Q: What does DFT (r2SCAN) give for an O atom (bonded to 1 In, 1 Ga and 2 Zn; 3.72 Å from the defect) at interstitial H (charge -1; as a hydroxyl; nearest metals Ga at 2.5 Å, Ga at 2.6 Å, Zn at 2.6 Å, In at 2.7 Å and Ga at 2.8 Å) in amorphous InGaZnO4 quenched at 270 K/ps (remark: such values missed their lab check; a learned potential made the glass; it may ionize in a larger cell; metals trap two of the electrons, and in HSE06 such forms are almost never as stable as charge +1; includes a lasting rearrangement of the glass)?
A: The electric quadrupole coupling constant C_Q of the O-17 nucleus is -3.92 MHz and the EFG asymmetry parameter η is 0.34.